Task: estimate the r2SCAN and HSE06 result for CaBiRuO$_{6}$ (P$\bar{3}$1c, trigonal).
Answer: strongest infrared line 435 cm-1, strongest infrared line's intensity 4428 km/mol, total infrared intensity 8810 km/mol and highest polar longitudinal frequency 667 cm-1

Task: estimate the DFT-r2SCAN result for KLi$_{2}$BO$_{3}$ (Pnma, orthorhombic).
Answer: strongest infrared line 1296 cm-1, strongest infrared line's intensity 994 km/mol, total infrared intensity 3516 km/mol and highest polar longitudinal frequency 1396 cm-1

Q: What does DFT-r2SCAN give for Ba3(AsO4)2 (R-3m)?
A: The strongest infrared line is 783 cm-1, the strongest infrared line's intensity is 2390 km/mol, the total infrared intensity is 6898 km/mol and the highest polar longitudinal frequency is 890 cm-1.

Task: estimate the r2SCAN+rVV10 and r2SCAN result for SO3 (P21/c).
Answer: strongest infrared line 322 cm-1, strongest infrared line's intensity 549 km/mol, total infrared intensity 2008 km/mol and highest polar longitudinal frequency 1532 cm-1